First-principles data

compound; symmetry; case; functional; transition level above valence band (0/-1) [eV]; transition level below conduction band (0/-1) [eV]
Ag₂InAlSe₄; I-4; point defect Vac(Ag), Wyckoff site 2c, atomic coordinates 0, 0.5, 0.25; HSE06; 0.09; 1.52